Calculated properties

Tl3CeSm2S6 (space group C2/m) was studied in r²SCAN+rVV10, where its nearest neighbours (Sm–S) equals 2.81 Å, its nearest neighbours (Ce–S) equals 2.85 Å and its nearest neighbours (Tl–S) equals 3.21 Å.

rhombohedral Cs$_2$ScInBr$_6$ (cesium scandium indium bromide) (space group #148) was studied in r²SCAN+rVV10, where its nearest neighbours (Sc–Br) equals 2.65 Å, its nearest neighbours (In–Br) equals 3.13 Å and its nearest neighbours (Cs–Br) equals 3.67 Å.